Simulation summary

BiS2Sc (P2/c, No. 13) by r²SCAN+rVV10 -> wavelength (dip in reflectance) 730 nm, reflectance (dip in reflectance) 27 %
Ca4MgIn3 (R-3m) by r2SCAN -> wavelength (dip in reflectance) 610 nm, reflectance (dip in reflectance) 52 %
HoPt (Pnma, No. 62) by r2SCAN -> wavelength (dip in reflectance) 540 nm, reflectance (dip in reflectance) 42 %
Ga3Ge2PtSr3 (P-62m, No. 189) by r2SCAN -> wavelength (dip in reflectance) 420 nm, reflectance (dip in reflectance) 44 %
RuScZn (I4mm, No. 107) by r2SCAN -> wavelength (dip in reflectance) 510 nm, reflectance (dip in reflectance) 41 %
CuAu3Zn2 (Cmmm) by r2SCAN -> wavelength (dip in reflectance) 460 nm, reflectance (dip in reflectance) 50 %
Mo6TiV (P4/mmm, No. 123) by r2SCAN -> wavelength (dip in reflectance) 390 nm, reflectance (dip in reflectance) 54 %
Ca2Ga (P-62m, No. 189) by r2SCAN -> wavelength (dip in reflectance) 440 nm, reflectance (dip in reflectance) 43 %
BInLa3 (Pm-3m, No. 221) by r2SCAN -> wavelength (dip in reflectance) 520 nm, reflectance (dip in reflectance) 49 %
AlCu2 (I4/mmm, No. 139) by r2SCAN -> wavelength (dip in reflectance) 530 nm, reflectance (dip in reflectance) 42 %
InPt2S3 (P-3m1, No. 164) by r2SCAN -> wavelength (dip in reflectance) 650 nm, reflectance (dip in reflectance) 30 %
Ba3S6Zr2 (R-3c, No. 167) by r²SCAN+rVV10 -> wavelength (dip in reflectance) 700 nm, reflectance (dip in reflectance) 11 %
Al3IrPd2Y3 (P-62m, No. 189) by r2SCAN -> wavelength (dip in reflectance) 410 nm, reflectance (dip in reflectance) 39 %
N8Sc5Ti3 (R-3m, No. 166) by r2SCAN -> wavelength (dip in reflectance) 650 nm, reflectance (dip in reflectance) 8 %
Ag3Al4GaSr2 (P-4m2, No. 115) by r2SCAN -> wavelength (dip in reflectance) 420 nm, reflectance (dip in reflectance) 47 %
N4Sb3Th4 (Amm2, No. 38) by r2SCAN -> wavelength (dip in reflectance) 440 nm, reflectance (dip in reflectance) 34 %